At the r²SCAN level, an extra Mo atom in amorphous sp²-bonded BN (charge +3, Fermi level at mid-gap, mean over cells' lowest sites) (remark: not checked against measurements; the glass is a bond-switching model; the guest binds to a flaw of the glass in some cells; the glass settled further in some cells) shows an incorporation energy with respect to bulk Mo of 5.58 eV and a solution energy relative to an isolated Mo atom of -0.04 eV.